Computed values

slab model of the monoclinic Hf0.5Zr0.5O2 (-101) surface (P21/c, free-standing, 8 cation layers), Hf and Zr in alternate planes, at +3% biaxial strain, bare by one-shot HSE06 on r²SCAN+rVV10 orbitals and geometries (remark: not checked against measurements; the k-mesh can miss a band edge) => electron affinity (EA) based on the bulk conduction band edge, averaged over the top and bottom surfaces 1.73 eV
a free-standing (100) film of 6 cation layers cut from non-polar orthorhombic (Pbcn) HfO2, indexed on a 4.9 × 5.7 × 5.2 Å cell, with 2 H2O taken up on each face per 30 Å² cell by one-shot HSE06 on r²SCAN+rVV10 orbitals and geometries (remark: not checked against measurements; sensitive to the arrangement of H; the k-mesh can miss a band edge) => electron affinity (EA) based on the bulk conduction band edge, averaged over the top and bottom surfaces 1.70 eV
slab model of the monoclinic ZrO2 (010) surface (P21/c, free-standing, 6 cation layers), with 1 × (O added as a peroxide) on each face per 27 Å² cell by r²SCAN+rVV10 (remark: not checked against measurements; the k-mesh can miss a band edge) => electron affinity (EA) based on the bulk conduction band edge, averaged over the top and bottom surfaces 3.95 eV
substrate-free SnO2 film (tetragonal rutile, P42/mnm) with (100) orientation and 6 layers of cations, at -2% biaxial strain, bare by r²SCAN+rVV10 (remark: not checked against measurements; the k-mesh can miss a band edge) => electron affinity (EA) based on the bulk conduction band edge, averaged over the top and bottom surfaces 6.46 eV
suspended 6-cation-layer-thick TiO2 membrane cut parallel to the (001) plane of anatase (I41/amd), 2×2 cell, with 2 × (O added as a peroxide) on each face per 57 Å² cell by one-shot HSE06 on r²SCAN+rVV10 orbitals and geometries (remark: not checked against measurements; one-shot gaps come out too wide in this compound; the k-mesh can miss a band edge) => electron affinity (EA) based on the bulk conduction band edge, averaged over the top and bottom surfaces 4.49 eV